At the DFT (r2SCAN) level, a nitrogen–zinc defect pair (N_O–Zn_Sn) in rutile SnO₂ (charge +3, C1 symmetry, local vibrational mode: the highest of 3) (remark: its lab check passed, but had no case like this) shows a harmonic vibrational frequency of 1268 cm-1 and a harmonic frequency ω with nitrogen-15 substituted for the defect's nitrogen-14 atom of 1246 cm-1.
According to r²SCAN+rVV10//rev-vdW-DF2, H₂ adsorbed on H-precovered Rh(211) with 15.0 H atoms per nm² (1.07 nm² cell) (remark: the slab's lower magnetic state isn't used; a rough estimate, and no saddle) has an E_pen through the adlayer (relative to the gas phase) of 0.01 eV.
At the r²SCAN on r²SCAN+rVV10 geometries level, a C atom (bonded to 3 H and Al; one of 2 alike) of intact adsorbed AlHMe2 on α-cristobalite SiO2(101) with 2.4 OSiMe3 and 2.4 OH per nm² (coverage 0.61 per nm²) (remark: one of several forms of this termination) shows a ground-state QTAIM charge of C of -0.70 e, a Bader charge on core-ionised C, counting the hole's positive charge of -1.37 e, an increase in the adsorbate's Bader electron population with the core hole (an overestimate of the charge transfer) of 0.09 and a spread of the C 1s initial-state shifts across like atoms (highest minus lowest) of 0.23 eV.
At the r²SCAN+rVV10 level, a single Mo adatom on the Al(111) surface whose outermost layer is one-quarter Zr (remark: the adatom is metastable, as it's lower once it enters or rearranges the surface; functionals disagree on its spin; the added element's arrangement is assumed) shows a closest Al separation at the energetically most favourable adsorption site of 2.62 Å, a perpendicular height over the clean surface's highest atom, in the most favorable site of 1.73 Å and an absolute value of the Hirshfeld-projected spin moment on the adatom, most stable site of 3.74 μB.
At the optB86b-vdW on r²SCAN geometries level, vacancy-assisted zirconium migration in hexagonal WC (P6̄m2) (on W's site, paired with a vacancy of W) (remark: not checked against measurements; may not be converged with the cell's size) shows a solute–vacancy binding energy (positive = attractive) of 0.62 eV.
At the rev-vdW-DF2 level, (benzene)(1,3-cyclohexadiene)ruthenium adsorbed on W(110), with half a layer of O in threefold hollows (2×1) (coverage 0.88 per nm², intact) (remark: not checked against measurements; partly dissociated, with a bond stretched by over 18%; at best metastable, as a reacted form is lower in r2SCAN+rVV10) shows an adsorption energy E_ads (negative = exothermic) of -0.61 eV.
At the hybrid DFT (HSE06) level, a sulfur–vacancy defect pair (S_O–Vac_O) in monoclinic Ga₂O₃ (on the O site with 3 Ga neighbours at a mean 1.91 Å and the O site with 3 Ga neighbours at a mean 1.91 Å, net spin 1 μB at charge +1 and 0 μB at charge 0, in a metastable form at charge 0) (remark: one charge is never the lowest (negative U); the host also self-traps holes; such barriers missed their lab check, and real ones can be far lower) shows a classical hole-capture energy barrier from the crossing of the configuration-coordinate curves, initial charge 0 of 0.47 eV and an E_b (Marcus), hole capture, q = 0 of 0.41 eV.
At the LAK on r²SCAN geometries level, MgZnO₂:Mo (Pmc2₁, No. 26) with Mo substituting for 3.12% of the Zn (6.6×10²⁰ cm⁻³) (ordered alloy, periodic array of neutral dopants, at the undoped r2SCAN lattice, site symmetry 1, no spin-orbit coupling) (remark: not checked against measurements; another form is close in energy, and other methods may prefer it) shows a first moment of the lowest majority-spin Mo d conduction-band level above the VBM of 3.95 eV, a bottom of the lowest majority-spin Mo d level in the conduction band, above the valence band edge of 3.90 eV, an E_top − E_VBM of the lowest majority-spin Mo d resonance in the conduction band of 4.00 eV, an occupation of the lowest majority-spin Mo d state in the CB of 0.0 % and a localization on Mo of the lowest majority-spin Mo d level in the CB of 65 %.
At the DD-r²SCAN level, a tantalum–nitrogen defect pair (Ta_Hf–Nᵢ) in m-HfO₂ (in its lowest form at each charge) (remark: not checked against measurements) shows a relaxation volume in charge state 0 of 4.9 Å3, a slope of the defect formation energy versus biaxial strain in the (001) plane (tensile positive) for charge state 0 of 86 meV/% and a dE_f/dε (uniaxial stress ∥ [100], tensile ε > 0, q = 0) of -27 meV/%.
According to DFT (r2SCAN), an added hydrogen atom in amorphous Ti₄₇N₃₃O₂₀ (in one cell, at the highest saddle of the easiest endless path, with nearby atoms O 1.24, N 1.37, Ti 2.08, Ti 2.33 Å away) (remark: a learned potential made the glass) has a magnitude of the imaginary mode of H in a rigid host, lowest of three modes of 1380 cm-1, a ν_2 of H (fixed host, ν_1 ≤ ν_2 ≤ ν_3) of 1041 cm-1 and a vibrational frequency ν_max of H (highest of 3 modes, fixed host) of 1540 cm-1.
According to r²SCAN with half a core hole, an O atom (neighbours Zn at 1.99 Å (which has 4 O), In at 2.17 Å (6 O), In at 2.22 Å (5 O), In at 2.23 Å (6 O)) in amorphous In-Zn mixed oxide with a molar In-to-Zn ratio of 5:1 (defect-free, quenched sample 3, 1 eV broadening, energy scale calibrated to ZnO's measured peak) (remark: not checked against measurements; a learned potential made the glass) has a σ_peak (O K-edge absorption, 1st of 2 peaks) of 1.09 Mb and a cross section at the 2nd of 2 maxima in the O K-edge NEXAFS of 0.92 Mb.
At the rev-vdW-DF2 level, O adsorbed on Ru(101̄1) (the most weakly bound atom of an adsorbed layer of 15.1 O atoms/nm² (10 per cell), with the others left on the surface, most stable site) shows a vibrational wavenumber of O in the frozen host (lowest of its three modes) of 279 cm-1, a ν_mid(O) (middle of 3 modes, fixed host) of 467 cm-1 and a vibrational wavenumber of O in the frozen host (highest of its three modes) of 575 cm-1.
At the r²SCAN-D4//ωB97X-D3(BJ) level, the gas-phase abstraction Co(EtCp)2 + H → Co(cyclo[C(CHCH3)CHCHCHCH])(EtCp) + H2 (remark: the same calculation in ωB97M-V missed its lab check on activation energies) shows an activation enthalpy at 298 K relative to the separated reactants on the triplet surface of -19.9 kJ/mol.
According to TASK, extra O atom at an interstitial site near the amorphous HfO₂/amorphous Al₂O₃ interface (0.3 Å into the amorphous Al2O3 from interface 2, bonded to 2 Al + 1 Hf at charge 0, bonded to 2 Al + 1 Hf at charge -2) (remark: one site in one model; includes a wider rearrangement of the stack; the defect moves or rebonds away from this site; not converged with the cell's size; the same calculation in HSE06 missed its lab check) has a thermodynamic transition level ε(0/-2) relative to the valence band maximum of amorphous HfO₂ of 1.19 eV.
According to optB88-vdW//rev-vdW-DF2, the elementary step SiClOCH(CH₃)₂* → CH₃CH(CH₃)O* + SiCl* on Ti₅Si₃(0001) with mixed Si/Ti termination (remark: not checked against measurements; the program warned about an electronic state) has a reaction energy at infinite separation of the adsorbed species of -0.59 eV.
According to r²SCAN+rVV10, Ti on a Si site at the Si-terminated CoSi₂(111)/bilayer graphene coincidence interface (one solute atom per 1.10 nm², matched at 3:7 surface cells, rotated by 10.9°, graphene strained by 0.1% and 0.1%) (remark: the same calculation in r2SCAN missed its lab check; an idealized interface, with no sites tried inside the graphene) has a Rice-Wang change in work of separation per solute atom, solute on the CoSi₂ fracture surface (negative if embrittling) of 0.01 eV and a solute-induced change in the work of separation per unit area, with the solute left on the CoSi₂ fracture surface of 0.00 J/m².